{"compound": "3C-SiC", "system": "lithium substituting for silicon (Li_Si)", "method": "DD-RSH-CAM", "transition level above valence band (+1/0) [eV]": 0.52, "transition level below conduction band (+1/0) [eV]": 1.93, "transition level above valence band (0/-1) [eV]": 1.41, "transition level below conduction band (0/-1) [eV]": 1.03, "transition level above valence band (-1/-2) [eV]": 1.87, "transition level below conduction band (-1/-2) [eV]": 0.57}
{"compound": "zincblende SiGe", "system": "complex of boron substituting for germanium and a vacant silicon site (B_Ge–Va_Si), ordered compound, not a random alloy, M_tot(q = +1) = 0 μB, M_tot(q = 0) = 1 μB", "method": "r²SCAN", "remark": "one charge would lose its carrier to a band; this method missed its lab check", "transition level above valence band (+1/0) [eV]": -0.03, "transition level below conduction band (+1/0) [eV]": 0.80}
{"compound": "C adatom on free-standing monolayer InSe", "method": "rev-vdW-DF2", "remark": "the same atoms are lower as another defect; such values missed their lab check", "transition level above valence band (0/-1) [eV]": 1.58, "transition level below conduction band (0/-1) [eV]": -0.12, "transition level relative to the vacuum level (0/-1) [eV]": -4.57}
{"compound": "α-Al2O3", "space_group": "R-3c", "system": "oxygen self-interstitial (O_i), energetically preferred configuration in each charge state", "method": "DD-r²SCAN", "remark": "not checked against measurements", "transition level above valence band (0/-2) [eV]": 5.37, "pressure coefficient of the transition level's height above the valence band (0/-2) [meV/GPa]": 12, "pressure coefficient of the transition level's depth below the conduction band (0/-2) [meV/GPa]": 39}
{"compound": "β-Ga2O3", "space_group": "C2/m", "system": "iron substituting for gallium (Fe_Ga), energetically preferred configuration in each charge state", "method": "HSE", "remark": "not checked against measurements", "transition level above valence band (0/-1) [eV]": 3.75, "pressure coefficient of the transition level's height above the valence band (0/-1) [meV/GPa]": 21, "pressure coefficient of the transition level's depth below the conduction band (0/-1) [meV/GPa]": 25, "measured": "Ga2O3 (β, C2/m): defect level below the conduction band = 0.8 eV (for Fe, deep acceptor, mainly on octahedral Ga(II) site)"}
{"compound": "wurtzite GaN", "space_group": "P63mc", "system": "vacant nitrogen site (Va_N), total magnetic moment 0 μB for q = +3 and 1 μB for q = +2", "method": "r²SCAN", "remark": "one charge is never the lowest (negative U); one charge would lose its carrier to a band; this method missed its lab check", "transition level above valence band (+3/+2) [eV]": -0.10, "transition level below conduction band (+3/+2) [eV]": 2.47}
{"compound": "interstitial O in amorphous In-Zn oxide (In:Zn = 1:5)", "system": "mean over sites", "method": "r²SCAN", "remark": "a learned potential made the glass; not checked against measurements, and a related check on crystals missed", "transition level above valence band (0/-2) [eV]": 0.35}
{"compound": "ZnInGaO4", "space_group": "R3m", "system": "rhodium substituting for zinc (Rh_Zn)", "method": "r²SCAN with HSE06 band edges", "remark": "less sure for a partly filled d or f shell; an unsure finite-size correction; the host's gap may be too narrow", "transition level above valence band (+3/+2) [eV]": 0.83, "transition level below conduction band (+3/+2) [eV]": 2.19}